Computed values

* Ti3N2 (space group R-3c, No. 167): BLYP density of states within about 0.2 eV of the Fermi level 0.455 states/eV per atom
* BiRuO3 (11-20) surface (space group R3c, No. 161), 11.6 Å thick layer: RPBE density of states within about 0.2 eV of the Fermi level 0.632 states/eV per atom
* TiMo2Si6 (space group C222, No. 21): DFT (PBEsol) density of states within about 0.2 eV of the Fermi level 0.390 states/eV per atom
* SiC (10-10) surface (space group P63/mmc, No. 194), 7.4 Å thick layer: WC density of states within about 0.2 eV of the Fermi level 0.420 states/eV per atom